Calculated properties

We ran r2SCAN on molybdenum monoarsenide [No. 187] (under uniaxial strain of -1% in the [0001] direction) and found that its a-axis length is 3.362 angstrom, its unit-cell edge length c is 3.290 angstrom, its density is 8.812 g cm⁻³, its mean nearest-neighbor separation is 2.544 angstrom, its minimum first-shell distance around As is 2.544 angstrom and its longest As–neighbour distance in the first coordination sphere is 2.544 angstrom.